Computed values

Within r2SCAN+rVV10, a surface Si atom (bonded to 3 O, and to Cl of the adsorbate; 1.5 Å below the adsorbate-free surface's top heavy atom) beside reacted SiCl4 (split into Cl3Si (on O) and Cl (on Si)) on dried a-SiO2 with strained, exposed Si atoms and 1.4 free OH groups per nm² (adsorbed at an areal density of 0.69/nm²) (remark: one small patch, and a learned potential made the glass; the surface is metastable, as it has a lower form; other products may be lower) is found to have a shortest bond length Si-O of 1.61 Å, a longest bond length Si-O of 1.62 Å and a bond length Si-Cl (to the adsorbate) of 2.03 Å.